Compound, Case, Method, Remark, Binding energy (positive if bound) relative to interstitial H 5.3 Å into the amorphous HfO2 (Fermi level at the VBM of monolayer WSe2) [eV], Binding energy (positive if bound) relative to interstitial H 5.3 Å into the amorphous HfO2 (Fermi level at mid-gap of monolayer WSe2) [eV], Binding energy (positive if bound) relative to interstitial H 5.3 Å into the amorphous HfO2 (Fermi level at the CBM of monolayer WSe2) [eV]
complex of added H and an O dangling bond (two Hf nearest neighbors) in the vicinity of the a-HfO2/single-layer WSe2 interface, 1.5 Å into the amorphous HfO2 from interface 1, HSE06+D3(BJ), one site in one model; a lower structure may be missing; not checked against measurements, 0.98, 0.98, 0.51